DFT results

ordered LiSe0.25S0.75 (P3m1, no. 156) by r2SCAN+rVV10 => excess enthalpy over a mechanical mixture of P63/mmc LiS and P63/mmc LiSe 9.405 meV per atom